Calculated properties

According to PBEsol+DMFT, the (10-10) surface of Y6MnSn2 (P-62m) (14.0 Å film) has a highest long-lived on-site d-electron moment in the paramagnetic (PM) phase of 2.408 μ_B, an instantaneous d-shell moment (maximum over sites) of 3.049 μ_B and a quasiparticle mass enhancement of 1.861.
According to r2SCAN, Hg2Zn2S3Se (Cm) has an atomic volume of 23 Å3/atom.
At the HISS level, BaCaCdAs2 (Cmc21) shows a calculated E_g^dir of 1.613 eV.
At the PBEsol level, Sc10BC (C2/m) shows a mean nearest-neighbour (NN) distance of carbon for a coordination number of 6 of 2.250 Å and a mean nearest-neighbour (NN) distance of boron for a coordination number of 6 of 2.353 Å.
At the PBEsol level, a thin (110)-oriented layer of TiV2Mo (about 9 Å thick, with Zr for the outermost Ti) shows a mean nearest-neighbour (NN) spacing of 2.545 Å, a distance between the outermost atomic planes of 7.128 Å and a distance from a substituent to the closest unsubstituted atom of the slab of 2.742 Å.
According to HSE06+D3(BJ), VSe2 (Cmcm) has a net magnetic moment μ of 0.3 Bohr magnetons per atom.
At the optB88-vdW level, ZrTi2N3 (P-3m1) shows an electronic density of states near the Fermi level (within about 0.4 eV) of 0.397 states/eV per atom.
According to r2SCAN, Ti4CSb2 (I4/mmm) has a formation energy per atom of -0.7 eV atom⁻¹.